Computed values

With MS2, we obtain for Li7Au2 in P-31m a theoretical bandgap of 0.00 eV.
With HSE06+D3(BJ), we obtain for C₁₆H₁₄IN₃S₂ in P1 (P = 3 GPa) an electron band mass of 2.62 mₑ.